vdW-DF-C09 gives a neutral Sn-on-Ge antisite in SnGe4SiN8 [F-43m] (28-atom cell) a computed widest gap near the Fermi level of 1.720 eV and a computed gap between filled and empty levels of 1.720 eV.
r2SCAN predicts that the Cd_Mg defect in cubic ordered Mg0.5Zn0.5Ag [Fm-3m] (1 of 8 replaced) has a lattice constant a of 6.433 Å, a mean distance from the doped site to its 8 nearest neighbours of 2.811 Å and a change in volume per atom of 0.531 %.
r²SCAN+D3(BJ)-ATM+SOC gives the Zr_Y defect in cubic LaYOs4 [F-43m] (1 of 4 replaced) a density of states within about 0.4 eV of the Fermi level of 0.958 states/eV per atom.
SevenNet-0 (machine-learned potential) gives the (11-20) surface of TaNbC [P3m1] (4.7 Å film) a surface energy of 2.79 J/m2.
PET-OMAD-S (machine-learned potential) gives triclinic Cu2ZnSiSe4 [P1] a formation energy of -0.38 eV/atom.
LDA predicts that a neutral Cu vacancy in MgCu6O8 [Fm-3m] (30-atom cell) has a density of states within about 0.4 eV of the Fermi level of 0.438 states/eV per atom.
BEEF-vdW predicts that the (101) surface of RhPt2Zn3 [P4/mmm] (11.4 Å film) has a surface energy of 1.69 J/m2.
LDA predicts that the (110) surface of Sc5RuAl4 [P4/mmm] (7.0 Å film) has a density of states within about 0.2 eV of the Fermi level of 0.942 states/eV per atom.